Computed values

| formula | symmetry | case | functional | defect's formation energy in mid-gap, under the growth that favours it [eV] |
|---|---|---|---|---|
| tetragonal BaO2 | I4/mmm | Cs on Ba's site | the study of a defect (r²SCAN, against HSE06's band edges, with one trapped carrier's self-interaction removed) | -0.04 |